Computed values

The (110) surface of AuSrBa$_4$ (P2$_1$/m) (10.6-Å-thick slab) was studied in HSE06 (remark: doubtful: it includes the strain energy of another functional's geometry), where its surface energy equals 0.28 J/m2.

The (010) surface of ZnCsAs (C2/m) (10.4-Å-thick slab) was studied in PBEsol, where its surface energy equals 0.50 J/m2.

The (11-20) surface of NiCo$_2$TaSi$_5$ (P3m1) (5.7-Å-thick slab) was studied in PBEsol, where its surface energy equals 2.12 J/m2.

Within HSE06, the (10-11) surface of Ca4Pt2Pd (R-3m) (8.3 Å film) (remark: doubtful: it includes the strain energy of another functional's geometry) is found to have a surface energy of 0.82 J/m2.

Within PBEsol, the (010) surface of VCuO$_3$ (Cm) (6.3-Å-thick slab) is found to have a surface energy of 0.85 J/m2.

Within LDA, the (010) surface of RbKSe5 (Cm) (8.4 Å film) (remark: doubtful: it includes the strain energy of another functional's geometry) is found to have a surface energy of 0.28 J/m2.

The (100) surface of TeSe (P212121) (9.5 Å film) was studied in LDA (remark: doubtful: it includes the strain energy of another functional's geometry), where its surface energy equals 0.26 J/m2.

Within EAM (force field), the (100) surface of Cu$_2$AgMg (I-4m2) (7.7-Å-thick slab) is found to have a surface energy of 0.96 J/m2.

The (001) surface of LiAlSi2O6 (C2/c) (9.8 Å film) was studied in rigid-ion Morse (force field), where its surface energy equals 2.04 J/m2.

Within LDA, the (001) surface of AlGaP$_2$ (P2$_1$/m) (6.4-Å-thick slab) (remark: doubtful: it includes the strain energy of another functional's geometry) is found to have a surface energy of 0.98 J/m2.

Within MACE-MPA-0 (machine-learned potential), the (110) surface of Ru$_5$TiSi$_4$ (P4/mmm) (4.2-Å-thick slab) is found to have a surface energy of 1.89 J/m2.

Within HSE06, the (11-20) surface of GaV$_2$C (P6$_3$/mmc) (4.4-Å-thick slab) (remark: doubtful: it includes the strain energy of another functional's geometry) is found to have a surface energy of 2.49 J/m2.

The (010) surface of Y2ScAlN4 (C2/m) (6.5 Å film) was studied in PET-MAD-S 1.6+D3(BJ) (machine-learned potential) (remark: doubtful: the cells may differ in a second way, such as a distortion that only some of them made, so their differences needn't come from the stated change), where its surface energy equals 2.19 J/m2.

The (001) surface of Au$_2$Nb (I4/mmm) (6.0-Å-thick slab) was studied in r2SCAN+SOC, where its surface energy equals 1.25 J/m2.

Within EAM (force field), the (010) surface of Ag$_4$Pd$_3$ (Immm) (4.0-Å-thick slab) is found to have a surface energy of 1.23 J/m2.

Within r2SCAN, the (100) surface of Zn$_2$HgSSe$_2$ (I-4m2) (6.0-Å-thick slab) is found to have a surface energy of 0.38 J/m2.